DFT results

compound	space group	method	remark	result
CaF<sub>2</sub> (110) (Fm-3m) with a Ta<sub>2</sub>N (10-10) (P-31m) overlayer	-	r2SCAN+rVV10	-	shortest nearest-neighbour distance across the interface 2.06 Å; potential step due to the interface dipole 2.22 eV
GaP (001) with a Ho overlayer	-	r2SCAN	-	areal energy density of the interface -2.96 J m-2
P63/mmc Ti2AlC(0001) on Cmc21 Zn2PN3(100)	-	r2SCAN+rVV10	-	shortest nearest-neighbour distance across the interface 2.23 Å; potential step due to the interface dipole 1.46 eV
MgF<sub>2</sub> (100) (P4<sub>2</sub>/mnm) with a GeF<sub>2</sub> (011) (P2<sub>1</sub>2<sub>1</sub>2<sub>1</sub>) overlayer	-	r2SCAN+rVV10	-	interface separation energy 0.560 J m-2; shortest nearest-neighbour distance across the interface 2.00 Å; potential step due to the interface dipole -0.489 eV
PbBrF (001) (P4/nmm) with a LaTe (100) (Fm-3m) overlayer	-	r2SCAN+rVV10	-	shortest nearest-neighbour distance across the interface 3.27 Å; potential step due to the interface dipole -1.16 eV
LiTa3O8	C2/c	r2SCAN+rVV10	-	interfacial adhesion work W<sub>adh</sub> with Ag(001) at the r²SCAN+rVV10 level 0.47 J m-2; γ<sub>int</sub> with Ag(001) (r²SCAN+rVV10) 2.02 J m-2; ratio of work of adhesion to work of cohesion for the interface with Ag(001) (DFT, r2SCAN+rVV10) 0.19
MgNb<sub>2</sub>O<sub>6</sub> (100) (Pbcn) with a NbN (10-11) (P-6m2) overlayer	-	r2SCAN+rVV10	-	shortest nearest-neighbour distance across the interface 1.90 Å; potential step due to the interface dipole 0.906 eV
TiGa<sub>3</sub> (101) (I4/mmm) with a Sn (100) (I4<sub>1</sub>/amd) overlayer	-	r2SCAN+rVV10	-	interface separation energy 1.73 J m-2; shortest nearest-neighbour distance across the interface 2.63 Å; contact potential difference Φ(Sn) − Φ(TiGa<sub>3</sub>) -0.369 eV
LaOBr on PdS2	-	HSE06 with r2SCAN's spin-orbit shift	-	calculated band gap E<sub>g</sub> of PdS<sub>2</sub> 2.21 eV; calculated band gap E<sub>g</sub> of LaOBr 5.54 eV
Ga<sub>2</sub>CoFe<sub>5</sub>	#160	r2SCAN	-	calculated energy band gap 0.00 eV
Pnma Co2Si(101) on Fm-3m PbSe(111)	-	r2SCAN+rVV10 with HSE06 band edges	this method failed a lab check: a barrier's change between two metals on one substrate	Schottky barrier to the valence band 0.653 eV
Im-3m Fe(100) on Fm-3m LaTe(100)	-	r2SCAN+rVV10	-	interface separation energy 1.51 J m-2; shortest nearest-neighbour distance across the interface 2.38 Å; contact potential difference Φ(Fe) − Φ(LaTe) 1.03 eV
monolayer BN stacked on monolayer GaSe	-	HSE06 with r2SCAN's spin-orbit shift	-	calculated band gap E<sub>g</sub> of GaSe 2.98 eV; calculated band gap E<sub>g</sub> of BN 5.65 eV
LaVGe3	P63/mmc	r2SCAN	-	largest local moment 1.59 μ_B; J<sub>s</sub> 0.00 T; magnitude of the spin polarisation P at the Fermi energy 0.00 %; magnetic energy difference ΔE = E<sub>other</sub> − E<sub>FM</sub> (lowest-energy other order) -142 meV per magnetic atom
NiSi (001) (Pnma) with an Ir (100) (Fm-3m) overlayer	-	r2SCAN+rVV10	-	interface separation energy 5.13 J m-2; shortest nearest-neighbour distance across the interface 2.30 Å; contact potential difference Φ(Ir) − Φ(NiSi) 1.11 eV
Rb<sub>2</sub>O (110) (Fm-3m) with an Ag (110) (Fm-3m) overlayer, coincidence cell 3	-	r2SCAN+rVV10	-	shortest nearest-neighbour distance across the interface 2.05 Å; potential step due to the interface dipole 2.40 eV
MoN (0001)/TiN (001) interface	-	r2SCAN+rVV10	-	work of interfacial separation per unit area 2.41 J m-2; min(W<sub>sep</sub>, 2γ_metal) 2.41 J m-2; Young–Dupré contact angle 69.3 degrees; interface distance d<sub>int</sub> 1.90 Å
Ge (111) with a TiSi overlayer	-	r2SCAN	-	areal energy density of the interface 0.714 J m-2
C2/c YNbO4(010) on C2/c Nb2O5(111)	-	r2SCAN+rVV10	-	interface separation energy 0.899 J m-2; shortest nearest-neighbour distance across the interface 2.09 Å; potential step due to the interface dipole -0.301 eV
Al<sub>2</sub>InP<sub>3</sub>	#44	HSE06	-	calculated energy band gap 2.20 eV
Ga<sub>0.1875</sub>In<sub>0.8125</sub>As/In<sub>0.6875</sub>Al<sub>0.3125</sub>As<sub>0.75</sub>Sb<sub>0.25</sub> heterostructure, (001) orientation, at the in-plane lattice constant of In<sub>0.625</sub>Al<sub>0.375</sub>As	-	HSE06 + spin-orbit coupling	-	conduction band step from Ga0.1875In0.8125As to In0.6875Al0.3125As0.75Sb0.25 0.448 eV; valence band step from In0.6875Al0.3125As0.75Sb0.25 to Ga0.1875In0.8125As -0.172 eV; calculated band gap E<sub>g</sub> of Ga0.1875In0.8125As 0.412 eV; calculated band gap E<sub>g</sub> of In<sub>0.6875</sub>Al<sub>0.3125</sub>As<sub>0.75</sub>Sb<sub>0.25</sub> 0.688 eV
Pm-3m KNiF3(100) on F-43m InP(100)	-	r2SCAN+rVV10	-	interface separation energy 1.22 J m-2; shortest nearest-neighbour distance across the interface 2.14 Å; potential step due to the interface dipole 0.827 eV
Fm-3m NaCl(110) on Pna21 MgGeN2(010)	-	r2SCAN+rVV10	-	interface separation energy 0.584 J m-2; shortest nearest-neighbour distance across the interface 2.25 Å; potential step due to the interface dipole -1.04 eV
SrGeO<sub>3</sub> (11-1) (C2/c) with a SrO (100) (Fm-3m) overlayer	-	r2SCAN+rVV10	-	interface separation energy 0.633 J m-2; shortest nearest-neighbour distance across the interface 1.79 Å; potential step due to the interface dipole -1.88 eV